Calculated properties

compound & case & theory & remark & result \\
\hline
NH$_2$ adsorbed on Mo(110) with an I precoverage of 6.2 nm⁻² & 1.12 nm² cell & rev-vdW-DF2 & this method missed its lab check on clean surfaces & formation energy (reference species: NH$_3$(g), H$_2$(g)) -0.85 eV; adsorption energy penalty vs. the clean surface (positive = weaker binding) 0.39 eV \\
F-for-O substitution in amorphous Ga-Zn oxide with 1 Ga to every 2 Zn & at an O site originally bonded to Ga at 1.86 Å, Ga at 1.88 Å, Zn at 1.96 Å, Fermi level at the conduction band minimum, against ½F2 and ½O2 & DD-PBE0 & a learned potential made the glass; not checked against measurements; one site in one model & energy of formation for charge state +1 0.40 eV; energy of formation for charge state -1 0.27 eV \\
CH$_2$CHCH/SiCl-covered δ-Ni$_2$Si(100) (b < a < c, Ni-terminated, 8.6 SiCl/nm²) & 1.05 nm² cell & optB88-vdW//rev-vdW-DF2 & the same calculation in rev-vdW-DF2 missed its lab check on clean surfaces; the surface itself rearranges; the layer rearranges into a higher form than its reference, and a lower one may exist; the layer has a lower arrangement that the search missed & formation energy (reference species: CH$_4$(g), H$_2$(g)) 6.20 eV; adsorption energy penalty vs. the clean surface (positive = weaker binding) 3.33 eV \\
CHOH adsorbed on the Rh(211) surface with 1.7 preadsorbed Cp ligands per nm² & 1.78 nm² cell & RPBE//rev-vdW-DF2 & the same calculation in rev-vdW-DF2 missed its lab check on clean surfaces; the search may have missed a lower arrangement of the layer & formation energy (gas-phase references: CH$_4$, H$_2$O, H$_2$) 1.41 eV \\
N_O defect in amorphous InGaZnO$_4$ & at an O site originally bonded to Ga at 1.92 Å, Zn at 2.00 Å, Ga at 2.11 Å, In at 2.25 Å, Fermi level at the conduction band minimum, against ½N2 and ½O2 & HSE06 (relaxed in HSE06) & a learned potential made the glass; not checked against measurements, and a related check on crystals missed; one site in one model; includes a lasting rearrangement of the glass & energy of formation for charge state -1 3.55 eV \\
CF3C(O)CC(CF3)O adsorbed on Al/Cu-terminated θ-CuAl2(101) & - & r2SCAN+rVV10//rev-vdW-DF2 & the same calculation in rev-vdW-DF2 missed its lab check & E$_{form}$ using H$_2$O, CH$_4$, HF and H$_2$ gases as references 8.71 eV \\
atomic H adsorbed on Si-terminated CoSi2(111) precovered with 0.7 iPr-dad per nm² & 1.49 nm² cell, iPr-dad: 1,4-diisopropyl-1,4-diazabutadiene & r2SCAN+rVV10//rev-vdW-DF2 & the same calculation in rev-vdW-DF2 missed its lab check on clean surfaces & reaction energy of formation from gaseous H$_2$ -0.51 eV \\
Ga on Hf's site near the interface of amorphous HfO2 on amorphous In3GaZn2O8 & 5.8 Å into the amorphous HfO2 from interface 1, at a site bonded to 6 O, Fermi level at the VBM of amorphous In3GaZn2O8, against α-Ga and hcp Hf & r²SCAN & one site in one model; not checked against measurements & formation energy for a defect charge of +1 7.20 eV; formation energy for a defect charge of 0 7.50 eV; formation energy for a defect charge of -1 7.15 eV \\